Ge8SiC (Imm2, No. 44), -3.6% equibiaxial strain in (001) by PET-OMAD-S (machine-learned potential) => cell volume per atom 19.1 Å^3/atom
trirutile MgBi2O6, -0.5% equibiaxial strain in (001) by GGA-PBEsol (remark: without LO-TO splitting) => maximum zone-center phonon frequency (no LO-TO splitting) 649 1/cm
Ru2Al3 (I4/mmm, No. 139), [100] axis strained uniaxially by -1% by r²SCAN (remark: without LO-TO splitting) => maximum zone-center phonon frequency (no LO-TO splitting) 415 1/cm
Ti4GaSn (P-6m2, No. 187), -4.5% biaxial strain in (11-20), no Poisson relaxation by HSE => electronic density of states near the Fermi level (within about 0.2 eV) 0.587 states/eV per atom, E(ε) − E(0) 75.04 meV per atom, half-trace of the in-plane stress tensor (compression negative) -17.59 GPa
Ti3GeN2 (P63/mmc, No. 194) by GGA-PBEsol => C33 365.3 GPa, C44 151.1 GPa, Voigt-Reuss-Hill Poisson ratio ν_VRH 0.249, isotropic aggregate VP 8.013 km s⁻¹, shear sound speed (polycrystalline) 4.633 km s⁻¹, θD^el 680.8 K
TiAuZn4 (P6/mmm, No. 191) by SevenNet-0 (machine-learned potential) => formation enthalpy -0.27 eV atom⁻¹
LuFCl2 (C2/c) by PBEsol+SOC (remark: doubtful) => hole eff. mass (directional harmonic avg.) 1.410 mₑ
NaPbIrH6 (P3m1, No. 156) by r²SCAN (remark: without LO-TO splitting) => maximum zone-center phonon frequency (no LO-TO splitting) 2066 1/cm
MgZrRuRh (F-43m, No. 216) by GGA-PBEsol => theoretical electronic band gap 0.00 eV
Al5As4Sb (R3m) by vdW-DF3-opt2 => theoretical Eg^dir 0.755 eV
ZnSiN2 (R-3m) by LDA => θD^el 800.8 K
Al2CO (R-3m, No. 166) by GGA-PBEsol => conduction-band effective mass 0.28 mₑ
Ta3Zr5 (P4/mmm, No. 123), cell parameters taken from Ta3Nb5 by LDA (VWN) => electronic density of states near the Fermi level (within about 0.2 eV) 1.555 states/eV per atom
NaAgSe (Cmme, No. 67) by TM (remark: doubtful: it relaxed to a cell whose proportions differ from the given one's by over 8%) => conduction-band effective mass 0.37 mₑ
La3In2Ge (P-3m1, No. 164) by HSE (remark: without LO-TO splitting) => maximum zone-center phonon frequency (no LO-TO splitting) 143 1/cm
TaNiSi (C2/m, No. 12) by HSE03 => theoretical electronic band gap 0.00 eV